First-principles data

crystal  case  functional  remark  result
W(110) (clean surface)  reaction MoF6 → MoF5* + F* at a full inhibitor layer of 3-hexyne (bound by hexyne → C6H9* + ½ H2; 3.4 per nm²), surface cell area 1.48 nm²  optB88-vdW//r2SCAN+rVV10  not checked against measurements; a product has no bond to the surface, and might desorb  reaction energy with the products still adsorbed, referenced to the separated reactants -1.29 eV
Al_Rh at the Σ5 (310)[001] STGB of CsCl-type RhAl  Γ = 1/0.84 nm⁻² (antisite atoms)  PBEsol  not checked against measurements  Rice-Wang Δ(2γ_int) per antisite atom, negative if embrittling, with the antisite atom at its most stable site on either fracture surface -2.07 eV
a-Si3N4 slab terminated by NH2 (4.3 nm⁻²) and NH (4.3 nm⁻²)  reaction [C2H3O2]* + TiCl4 → Cl* + [C2H3O2]TiCl3 at a full inhibitor layer of acetic acid (bound by AcOH + NH2* → C2H3O2* + NH3; 4.3 per nm²), less one molecule per cell,, surface cell area 1.16 nm², p = 10 Pa  transition-state theory on r2SCAN+rVV10  not checked against measurements; its edge-sharing tetrahedra may be unusually reactive; one patch of a glass that a learned potential made; the slab has a lower form; with estimated vibrations  log10 of the site-normalized net reaction rate in s⁻¹ at 150 °C, with competing channels neglected -13.8; log10 of the site-normalized net reaction rate in s⁻¹ at 250 °C, with competing channels neglected -8.7; log10 of the site-normalized net reaction rate in s⁻¹ at 350 °C, with competing channels neglected -6.6
C2H5* dissociation to CH3CH* + H* on Si-terminated RhSi(011), a MnP-type structure indexed with b < a < c  -  r2SCAN+rVV10//rev-vdW-DF2  the same calculation in rev-vdW-DF2 missed its lab check  E_a from the adsorbed reactant 1.25 eV
amorphous phase of InGaZnO4 (3 K/ps quench)  Ga atom (bonded to 4 O at 1.84 to 1.98 Å), quenched, defect-free, sample ID 7  HSE06 on r2SCAN geometries  such values missed their lab check; a learned potential made the glass  ⁷¹Ga quadrupole coupling constant (C_Q) 15.9 MHz
Cu(111) (clean surface)  bis(ethylcyclopentadienyl)ruthenium adsorbed on a full inhibitor layer of trichloro(propyl)silane (bound by Si(nPr)Cl3 → SiC3H7Cl2* + Cl*; 2.0 per nm²), less one molecule per cell,, surface cell area 1.48 nm², p = 10 Pa  transition-state theory on r2SCAN+rVV10  not checked against measurements; with estimated vibrations  log₁₀ of the equilibrium fractional surface coverage of the undissociated molecule at 250 °C, reactions excluded -2.9
otherwise H-covered GaN(0001)  reaction C2H5* → C2H5(g) (desorption of a radical) at a surface Ga atom, H on three top atoms in four, a neighbouring Ga bears H, 1.05 nm² cell  HSE06-D3(BJ)//r2SCAN+rVV10  not checked against measurements  energy change on desorption 3.40 eV
hydroxylated α-cristobalite SiO2(101) (4.9 single silanols/nm²)  (dimethylamino)trimethylsilane adsorbed, surface cell area 1.63 nm², p = 10 Pa  transition-state theory on HSE06-D3(BJ)//r2SCAN+rVV10  not checked against measurements  log₁₀ of the equilibrium fractional surface coverage of the undissociated molecule at 250 °C, reactions excluded -4.5